Simulation summary

| Formula | Case | Method | Remark | Ru 3d5/2 core-electron binding energy (CEBE) from E<sub>F</sub> on a scale anchored to one measured line [eV] | Ru 3d5/2 chemical shift referenced to the substrate's own Ru 3d5/2 line [eV] |
|---|---|---|---|---|---|
| Ru(0001) slab with an ordered (2×2) overlayer of O adatoms in threefold hcp positions (¼ monolayer) | surface Ru atom (bonded to O and 9 Ru, and to C and F of the adsorbate; 1.0 Å below the adsorbate-free surface's top heavy atom) beside reacted CF2 (split into CF (on Ru) and F (on Ru)), coverage 0.99 per nm² | PBEsol ΔSCF on r2SCAN+rVV10 geometries | its lab check passed, but had no case like this; other products may be lower | 280.29 | 0.30 |